crystal & symmetry & theory & bulk elastic modulus [GPa] \\
\hline
Ta3NiB3 & Cmcm & r²SCAN & 293 \\